formula; symmetry; theory; result
Sr(NH3)2Br2; #12; r²SCAN+rVV10; "electron effective mass at 27° from [10−1] 0.40 mₑ; electron effective mass at 15° from [101] 0.43 mₑ; electron effective mass along [010] 0.44 mₑ"
CoPaI6; #162; r²SCAN+U+rVV10; electron effective mass along the c axis 5.0 mₑ
Pr4O4(AsO4)Br; P42/m; r2SCAN meta-GGA; "effective mass of conduction electrons within the a–b plane 0.44 mₑ; electron effective mass along the c axis 0.58 mₑ"
NaEu(CO3)2; #26; r2SCAN meta-GGA; "electron effective mass along [100] 4.2 mₑ; electron effective mass along the c axis 12 mₑ"
Rb2CaZrSe4; #10; r²SCAN+rVV10; "electron effective mass along [010] 0.28 mₑ; m_e* along [101] 1.2 mₑ; electron effective mass at 7° from [10−1] 6.3 mₑ"
K3BP2; #15; r²SCAN+rVV10; "m_e* along [10−1] 0.37 mₑ; electron effective mass at 3° from [101] 0.93 mₑ; electron effective mass along [010] 1.9 mₑ"
SbSCl; #62; r²SCAN+rVV10; "electron effective mass along [010] 0.30 mₑ; electron effective mass along the c axis 1.6 mₑ; electron effective mass along [100] 1.7 mₑ"
(Cl3)(AsF6); #14; r²SCAN+rVV10; "electron effective mass in a direction tilted 3 degrees from the c axis 20 mₑ; electron effective mass at 3° from the normal to the bc plane 27 mₑ"
MgRuF6; #148; r2SCAN meta-GGA; electron effective mass along the c axis 21 mₑ
TlNiRuCl6; #149; r²SCAN+U+rVV10; "effective mass of conduction electrons within the a–b plane 6.7 mₑ; electron effective mass along the c axis 3.4 mₑ"
K4Eu2UGe4O16; #2; r2SCAN meta-GGA; m_e* at 19° from b 38 mₑ
LiUBr6; #5; r²SCAN+rVV10; "electron effective mass along [010] 16 mₑ; electron effective mass along [100] 31 mₑ"
Rb2AcUTe4; #10; r²SCAN+rVV10; "electron effective mass along [010] 0.42 mₑ; electron effective mass in a direction tilted 8 degrees from the a axis 0.49 mₑ; electron effective mass in a direction tilted 8 degrees from the perpendicular to the ab plane 0.78 mₑ"
RbMgBrCl2; #123; r²SCAN+rVV10; "effective mass of conduction electrons within the a–b plane 0.39 mₑ; electron effective mass along the c axis 0.32 mₑ"
Ca3CoAl4O10; #29; r²SCAN+U; "electron effective mass along the c axis 0.71 mₑ; electron effective mass along [100] 0.72 mₑ; electron effective mass along [010] 0.77 mₑ"
MnRe2O8; #12; r²SCAN+U+rVV10; "electron effective mass along [010] 1.4 mₑ; electron effective mass at 15° from [10−1] 2.7 mₑ; electron effective mass at 18° from [101] 32 mₑ"
BiCrAsO6; #5; r²SCAN+U; "electron effective mass in a direction tilted 12 degrees from the perpendicular to the ab plane 2.7 mₑ; electron effective mass in a direction tilted 12 degrees from the a axis 11 mₑ; electron effective mass along [010] 23 mₑ"
AgPdCl4; #2; r²SCAN+rVV10; "m_e* at 17° from b 2.0 mₑ; electron effective mass at 19° from [1−11] 7.2 mₑ; electron effective mass at 32° from the normal to the bc plane 22 mₑ"
Cs3Ta(O2)4; #121; r2SCAN meta-GGA; "effective mass of conduction electrons within the a–b plane 2.1 mₑ; electron effective mass along the c axis 0.73 mₑ"
Na2Zn3F8; #12; r2SCAN meta-GGA; "electron effective mass along [010] 0.53 mₑ; electron effective mass along the c axis 0.54 mₑ; m_e* (⊥ bc) 0.61 mₑ"
chalcopyrite BeSnAs2; I-42d; r2SCAN meta-GGA; "effective mass of conduction electrons within the a–b plane 0.24 mₑ; electron effective mass along the c axis 1.4 mₑ"
Sr2CaCu2O4Cl2; I4/mmm; r2SCAN meta-GGA; effective mass of conduction electrons within the a–b plane 0.66 mₑ
Li2BeGeS4; I-4; r2SCAN meta-GGA; "effective mass of conduction electrons within the a–b plane 1.2 mₑ; electron effective mass along the c axis 0.66 mₑ"
SrNb2O6; #55; r2SCAN meta-GGA; "electron effective mass along the c axis 0.38 mₑ; electron effective mass along [010] 1.6 mₑ; electron effective mass along [100] 2.3 mₑ"